m-ZrO$_{2}$, substitutional Zn impurity at the Zr site (ZnZr), charge -1, spin 1/2, about C1 symmetry, nucleus: Zr with 7 O at 2.08 to 2.20 Å, 2.08 Å from the atom with the most spin / HSE06 (remark: this charge is never the stable one; the isotropic part is numerically unsure by about 3 MHz; the isotropic part lacks core polarization) / isotropic ⁹¹Zr hyperfine coupling a 13.4 MHz
HfZrO$_{4}$ (Pc), La–vacancy complex (LaHf–VO), polar orthorhombic phase, Hf and Zr in alternate (001) planes, charge -2, spin 1/2, on the O site with 2 Hf and 1 Zr at a mean 2.11 Å, about C1 symmetry, nucleus: Zr with 7 O at 2.00 to 2.29 Å, with the most spin / HSE06 (remark: hardly checked against measurements for such a metal; much of the isotropic part may be the PAW potential's error; the isotropic part is numerically unsure by about 3 MHz; the orbital term is left out, and may be large; the isotropic part lacks core polarization) / isotropic ⁹¹Zr hyperfine coupling a 25.2 MHz